Calculated properties

* tetragonal NiMnF4 in P-421m, no. 113: HSE06 maximum local moment m_max 4.25 μB, μ0M 0.00 T, min(E_non-FM) − EFM -24 meV per magnetic atom
* alpha-magnesium bismuthide: PBE atomic volume 28.6 Å^3/atom
* monoclinic CsKAs2O6 in C2, no. 5: r²SCAN formation energy per atom -1.65 eV atom⁻¹
* tetragonal Sr2Ca2Ag in I4/mmm, no. 139: r²SCAN atomic volume 40.1 Å^3/atom
* triclinic Rb4Pb3P4S15 in P1, no. 1: r²SCAN formation energy per atom -0.79 eV atom⁻¹
* cubic Ra2ReTcO6 in Fm-3m, no. 225: r²SCAN net magnetic moment μ 0.00 μB/atom
* CoTaO4 in I41md: PBE net magnetic moment μ 0.00 μB/atom
* PdCl2 in Cmcm: r2SCAN+rVV10 net magnetic moment μ 0.00 μB/atom
* RbO3 in Amm2: r²SCAN crystal density 2.87 g/cm3, E_hull (compound itself excluded from the hull) 51 meV atom⁻¹, cohesion energy 2.98 eV atom⁻¹
* monoclinic Li3Cu3V2O8 in Pm, no. 6: r²SCAN formation energy per atom -1.95 eV atom⁻¹
* Cr7B10 in Cmmm: r²SCAN modulus of rigidity (G) 197 GPa, Young's modulus 459 GPa
* CsRh5ZnP2 in P4/mmm: r²SCAN crystal density 7.62 g/cm3, cohesion energy 4.46 eV atom⁻¹, total density of states (TDOS) at EF 0.971 per eV per atom
* orthorhombic Hf2Rh3Si2 in Pbam, no. 55: PBE formation energy per atom -1.02 eV atom⁻¹
* monoclinic LiLa2RuO6 in P21/c, no. 14: PBE formation energy per atom -2.44 eV atom⁻¹
* MnScF6 in C2/c: r2SCAN+U formation energy per atom -3.50 eV atom⁻¹
* tetragonal RbTlS in P4/nmm, no. 129: r2SCAN+rVV10 atomic volume 31.7 Å^3/atom